DFT results

Compound, Symmetry, Theory, Remark, ΔH_mix relative to Mo3CAs (Cmcm) and Mo3CP (Cmcm) [meV/atom]
Mo6C2AsP, Amm2, r²SCAN, doubtful: the cell and its end members may not have kept one structure, 7.915